Calculated properties

| Formula | System | Functional | Remark | Result |
|---|---|---|---|---|
| the reaction TaCl5* + H* → TaCl4* + HCl* on N-terminated ε-TaN(10-11) | - | harmonic transition-state theory on r²SCAN+rVV10//rev-vdW-DF2 | the same calculation in rev-vdW-DF2 missed its lab check on barriers; a much lower path may exist; probably too high; only an estimate, as no saddle converged; a reactant or product has no intact minimum | log10 k_fwd (s⁻¹ per site, unit coverages) at 200 °C -11.0; log10 k_fwd (s⁻¹ per site, unit coverages) at 300 °C -6.6; log10 k_fwd (s⁻¹ per site, unit coverages) at 400 °C -3.4 |
| Mo(110), with half a layer of O in threefold hollows (2×1) | Cl atom (in Cl3Ti; bonded to Ti) of the adsorbed product of the step TiCl4 → TiCl3* + Cl*, coverage 0.89 per nm² | PBEsol ΔSCF on r²SCAN+rVV10 geometries | not checked against measurements; the product may have lower forms | Cl 2p3/2 BE shift (after adding the work function of the surface without adsorbates, reference: Cl attached to Ti in TiCl4 vapor) -2.50 eV |
| 4H-silicon carbide | interstitial O atom, 4H polytype, charge -2, atom: Si with 1 O at 1.77 Å and 4 C at 1.95 to 1.98 Å, 1.8 Å from the defect | HSE06 ΔSCF on r²SCAN geometries | such values missed their lab check; the frozen core may make Si's shifts 10 to 20% too large | Si 2p binding energy shift with respect to the corresponding site in the pristine bulk -0.82 eV; Si 2p BE shift referenced to the mean over Si sites in the pristine host -0.80 eV |
| polar orthorhombic (Pca21) ZrO2 with Ba on 3.12% of the cation sites and compensating vacancies on 1.56% of the O sites | clamped to the polar phase's (001) plane at +1% biaxial strain, in its own lowest orientation, one quasi-random Zr31BaO63 cell | LDA | not checked against measurements | total energy relative to the ferroelectric orthorhombic (Pca2_1) film -5.3 meV per formula unit |
| a-SiO2/a-InGaZnO4 stack | O atom (bonded to 1 Ga at 1.97 Å, 2 Zn at 1.98 to 1.99 Å and 1 In at 2.07 Å; 1.0 Å into the amorphous InGaZnO4 from the interface) in a stack | HSE06 | one small model of the interface | net charge on O from ground-state IAO population analysis -1.04 e |
| hydrogen–calcium neutral-atom pair in isolation | most stable electronic state found, E = 0 for the dissociated atoms | scalar-relativistic Hartree-Fock | not checked against measurements | V(r = 0.6 Å) 44.10 eV; V(r = 0.7 Å) 28.16 eV; V(r = 0.8 Å) 19.04 eV; V(r = 0.9 Å) 13.25 eV; V(r = 1 Å) 9.222 eV; V(r = 1.1 Å) 6.274 eV |
| reactant complex of the gas-phase oxidative addition Ru(dmbd)(CO)2 + Si2H6 → Ru(SiH3)2(dmbd)(CO)2 | singlet; dmbd: 2,3-dimethylbutadiene | ωB97M-V//ωB97X-D3(BJ) | not checked against measurements | H(298 K) − ΣH(free reactants, 298 K) -114.5 kJ/mol |
| N/Ti-terminated TiN(100) with adsorbed Ti(HBr)NBr3 | - | rev-vdW-DF2 | - | adsorbate Ti–N bond length 1.75 Å |